Calculated properties

compound & space group & case & theory & remark & result \\
\hline
ZnMnCr$_4$S$_8$ & F$\bar{4}$3m & - & DFT-r2SCAN & - & shear modulus of elasticity 41.7 GPa; Young's modulus E 109 GPa \\
LiMgPtGe & F$\bar{4}$3m & - & DFT-r2SCAN & - & spectral width of the transparent region above the lowest plasmon frequency 0.00 eV; width of the photon-energy interval showing hyperbolic behaviour 0.00 eV; C* 42; CIELAB L* 53; a* 38; b* component in CIE L*a*b* color space -17 \\
AuSbS & Pnma & - & r²SCAN+rVV10 & - & E$_{form}$ 0.05 eV per atom \\
LaRhTeO$_6$ & P$\bar{3}$1c & - & Boltzmann equation in r²SCAN+rVV10 & - & fraction of the phonon thermal conductivity carried by interband tunneling at 300 K (r2SCAN BTE) 4.00 %; lattice thermal conductivity anisotropy ratio κ$_{max}$/κ$_{min}$ at 300 K (BTE, r2SCAN) 1.36; lowest directional κ$_L$ at 300 K (r2SCAN, phonon BTE) 6.07 W m⁻¹ K⁻¹; mean phonon Γ/ω at 300 K (r2SCAN BTE) 0.90 %; average lattice thermal conductivity at 300 K (r2SCAN+rVV10) 7.55 W m⁻¹ K⁻¹ \\
V$_3$(P$_2$O$_7$)$_2$ & P2$_1$/c & - & r²SCAN+U & the magnetic order is undecided & net magnetization 0.00 μB per atom \\
Ti$_3$BiTe & P4/nmm & - & DFT-r2SCAN & - & volume per atom 23.3 Å³ per atom \\
Ba$_5$Ce$_4$ZrO$_{15}$ & C2/m & - & DFT-HSE06 & - & net magnetization 0.00 μB per atom \\
BaCdBi2 & I4/mmm & - & DFT-r2SCAN & - & compression modulus 34 GPa \\
MgAl2Te4 & I-4 & temperature: 300, carriers: electrons, doping: 19 & AMSET, without screening, in r²SCAN with spin-orbit coupling & - & AMSET-calculated electron mobility μ$_e$ at 300 K 80 cm²/Vs; AMSET thermopower at n = 10¹⁹ cm⁻³ and T = 300 K -317 μV K⁻¹; maximum n-type power factor at 300 K (AMSET) 13.2 μW/(cm K²) \\
SrYScTe$_4$ & P2/m & - & DFT-HSE06 & - & computed minimum direct energy gap 1.08 eV; computed band-gap energy (incl. SOC) 0.79 eV \\
monoclinic YO(OH) & - & - & DFT-r2SCAN & - & volumetric mass density 4.58 g/cm3; decomposition energy ΔE$_d$ (compound minus competing phases) -25 meV per atom; cohesive energy of the solid 5.90 eV per atom \\
(10$\bar{1}$)-oriented CdSbSe$_2$Cl surface & C2/m & - & r²SCAN+rVV10 & - & E$_{surf}$ 0.28 J/m² \\